DFT results

[DFT-PBEsol] InAl3N4 in Pm, +2% biaxial strain in the (001) plane: lowest optical phonon at the zone centre (negative if imaginary) = 135.5 cm⁻¹, mean electronic relative permittivity = 5.363, long-wavelength refractive index (mean over directions) = 2.316
[DFT-PBEsol] CsRbBr2F4 in R-3m: lowest optical phonon at the zone centre (negative if imaginary) = 43.41 cm⁻¹
[DFT-PBEsol] YAgCuIn in F-43m: lowest optical phonon at the zone centre (negative if imaginary) = 96.47 cm⁻¹
[SevenNet-0 (machine-learned potential)] intermetallic TiNiCuAl in P-3m1, No. 164: lowest optical phonon at the zone centre (negative if imaginary) = 70.40 cm⁻¹
[PET-OMat-S (machine-learned potential)] intermetallic LuCo2In in Pmma, No. 51: lowest optical phonon at the zone centre (negative if imaginary) = 68.45 cm⁻¹
[MACE-MPA-0 (machine-learned potential)] intermetallic Ta5Mo2 in C2/m, No. 12: lowest optical phonon at the zone centre (negative if imaginary) = 90.41 cm⁻¹
[MACE-MPA-0 (machine-learned potential)] intermetallic Y4HfPt5 in P4/mmm, No. 123: lowest optical phonon at the zone centre (negative if imaginary) = 26.38 cm⁻¹
[PET-OMat-S (machine-learned potential)] intermetallic Pt3Cu5 in I-4m2, No. 119: lowest optical phonon at the zone centre (negative if imaginary) = 84.52 cm⁻¹
[PET-OMat-S (machine-learned potential)] In2Si (indium silicide) in Fm-3m, No. 225: lowest optical phonon at the zone centre (negative if imaginary) = 99.87 cm⁻¹
[PET-OMat-S (machine-learned potential)] BeMgO2 (beryllium magnesium oxide) in I-42d, No. 122: lowest optical phonon at the zone centre (negative if imaginary) = 275.3 cm⁻¹
[GFN1-xTB (tight binding)] intermetallic Nb8Mo in I4/mmm, No. 139: lowest optical phonon at the zone centre (negative if imaginary) = 73.13 cm⁻¹
[PET-MAD-S 1.6 (machine-learned potential)] Cd2Hg4S3Se3 in Cm, No. 8: lowest optical phonon at the zone centre (negative if imaginary) = 18.17 cm⁻¹
[DFT (r2SCAN)] K5AgAs2 (potassium silver arsenide) in R-3m, No. 166: lowest optical phonon at the zone centre (negative if imaginary) = 49.47 cm⁻¹
[EAM (force field)] intermetallic Pd5Ni in C2/m, No. 12: lowest optical phonon at the zone centre (negative if imaginary) = 86.58 cm⁻¹
[EAM (force field)] Pt2PdFe9 in P4/mmm: lowest optical phonon at the zone centre (negative if imaginary) = 73.37 cm⁻¹
[hybrid DFT (HSE06)] ordered TiFeRhIn0.5Al0.5 in P-4m2, No. 115: lowest optical phonon at the zone centre (negative if imaginary) = 150.6 cm⁻¹
[PET-MAD-S 1.6 (machine-learned potential)] Cs2In2Bi2S (cesium indium bismuth sulfide) in I4/mmm, No. 139: lowest optical phonon at the zone centre (negative if imaginary) = 26.75 cm⁻¹
[LC-ωPBE] Cd2Ti2SnO8 (cadmium titanium tin oxide) in C2/m, No. 12: lowest optical phonon at the zone centre (negative if imaginary) = 46.97 cm⁻¹
[DFT-PBEsol] intermetallic FeGa2 in P4/mmm, No. 123 (remark: not the ground state; doubtful): lowest optical phonon at the zone centre (negative if imaginary) = 130.0 cm⁻¹
[MACE-MPA-0 (machine-learned potential)] intermetallic Nb2MoRu4Ag in P4/mmm, No. 123 (remark: doubtful: it relaxed to a cell whose proportions differ from the given one's by over 8%): lowest optical phonon at the zone centre (negative if imaginary) = 85.40 cm⁻¹
[hybrid DFT (HSE06)] CaPt6B2 (calcium platinum boride) in P6/mmm, No. 191: lowest optical phonon at the zone centre (negative if imaginary) = 76.97 cm⁻¹
[rVV10] VW2Se6 (vanadium tungsten selenide) in P-31m, No. 162: lowest optical phonon at the zone centre (negative if imaginary) = -104.6 cm⁻¹
[PET-OMat-S (machine-learned potential)] VCuGa2 in P4/mmm: lowest optical phonon at the zone centre (negative if imaginary) = 137.6 cm⁻¹
[EAM (force field)] intermetallic TiCo7 in P-6m2, No. 187: lowest optical phonon at the zone centre (negative if imaginary) = 111.3 cm⁻¹
[DFT-PBEsol] HfV6P4 in P-6m2: lowest optical phonon at the zone centre (negative if imaginary) = 84.20 cm⁻¹
[PET-OMat-S (machine-learned potential)] La2Te3 (lanthanum telluride) in Fddd, No. 70: lowest optical phonon at the zone centre (negative if imaginary) = 23.31 cm⁻¹
[PET-OMAD-S (machine-learned potential)] ordered In0.5Ga0.5P0.25Sb0.75 in R3m, No. 160: lowest optical phonon at the zone centre (negative if imaginary) = 19.21 cm⁻¹
[DFT (LDA)] intermetallic Mn2IrNi3Ga2 in P-4m2, No. 115: lowest optical phonon at the zone centre (negative if imaginary) = 122.0 cm⁻¹
[PET-MAD-S 1.6 (machine-learned potential)] intermetallic Ta3VAu2 in P1, No. 1: lowest optical phonon at the zone centre (negative if imaginary) = 40.90 cm⁻¹
[MACE-MPA-0 (machine-learned potential)] Pb2MnZnO2SeS in P3m1, No. 156: lowest optical phonon at the zone centre (negative if imaginary) = 10.30 cm⁻¹
[DFT-PBEsol] VCrC (vanadium chromium carbide) in P-31m, No. 162: lowest optical phonon at the zone centre (negative if imaginary) = 139.8 cm⁻¹
[PET-OMat-S+D3(BJ) (machine-learned potential)] SnF4 (tin fluoride) in C2/c, No. 15, at p = 2 GPa: lowest optical phonon at the zone centre (negative if imaginary) = 114.5 cm⁻¹